First-principles data

We ran r²SCAN on KRa3F6 (R-3m) and found that its net magnetic moment μ is 0.00 μ_B/atom. We ran r²SCAN on Hf2MoB6 (R-3m, No. 166) and found that its density is 10.09 g/cm^3, its energy above the convex hull of competing phases is 68 meV atom⁻¹, its cohesive energy of the solid is 6.96 eV atom⁻¹ and its DOS at EF is 0.27 per eV per atom. We ran r²SCAN on Zr3Ni3Sb4 (I-43d) and found that its density is 8.28 g/cm^3, its energy above the convex hull of competing phases is 16 meV atom⁻¹ and its cohesive energy of the solid is 4.84 eV atom⁻¹. When NaHoGa4 (P-6m2) is calculated with r²SCAN, the ΔHf is -0.49 eV atom⁻¹. We ran r²SCAN on Cs2MgSiO4 (Cmc2_1, No. 36) and found that its density is 4.22 g/cm^3, its energy above the convex hull of competing phases is 19 meV atom⁻¹ and its cohesive energy of the solid is 5.01 eV atom⁻¹. When ThRuI (P-3m1, No. 164) is calculated with r²SCAN, the density is 7.98 g/cm^3, the energy above the convex hull of competing phases is 35 meV atom⁻¹, the cohesive energy of the solid is 5.37 eV atom⁻¹ and the DOS at EF is 0.49 per eV per atom. We ran PBE, from the Fermi surface on LiIr2B (Fm-3m, No. 225) and found that its average unscreened plasma frequency is 9.19 eV. We ran r²SCAN on hafnium diantimonide (HfSb2) (I4/mcm, No. 140) and found that its net magnetic moment μ is 0.00 μ_B/atom. When SmAuBi2 (P4/nmm, No. 129) is calculated with r²SCAN+rVV10, the density is 12.10 g/cm^3, the energy above the convex hull of competing phases is 55 meV atom⁻¹ and the DOS at EF is 0.35 per eV per atom. When MgAlCrO4 spinel (Imma, No. 74) is calculated with r²SCAN+U, the cell volume per atom is 9.9 Å³/atom. When cubic cadmium peroxide (Pa-3, No. 205) is calculated with HSE, the calculated minimum direct band gap is 3.21 eV. We ran r²SCAN on KLi2NbS4 (I-42m, No. 121) and found that its net magnetic moment μ is 0.00 μ_B/atom. When Nb2In7C (R-3m, No. 166) is calculated with r²SCAN, the mean absorption cross section per unit volume of a small sphere in water at wavelengths from 700 to 1350 nm is 1.8 μm² per μm³ and the mean absorption cross section per unit volume of a small sphere in water at wavelengths from 400 to 700 nm is 7.3 μm² per μm³. We ran r²SCAN on Pd4PbAs3 (Imm2, No. 44) and found that its cell volume per atom is 18.4 Å³/atom. We ran an independent-particle absorption spectrum (r²SCAN, shifted to HSE06's gap) on β-sodium tetrathioantimonate and found that its optical anisotropy Δn (589 nm) is 0.000, its index of refraction n for 589 nm light is 2.26 and its calculated offset of the absorption edge above Eg is 0.49 eV. We ran r²SCAN on InBF4 (P213) and found that its ΔHf is -2.71 eV atom⁻¹.